First-principles data

Calculations on FePd6In (space group No. 123) with DFT (PBE) yield a DOS near EF (about ±0.2 eV) of 0.719 states/eV per atom, a spin polarization P close to the Fermi level of -19.28 % and a maximum spin magnetic moment on a single atom of 3.376 μ_B. With DFT (PBEsol), we obtain for ordered Cd0.25Zn0.75S (space group No. 156) a lattice parameter along the a axis of 3.855 Å, a lattice constant c of 12.77 Å, a mass density of 4.413 g/cm³ and a mean NN distance of 2.342 Å.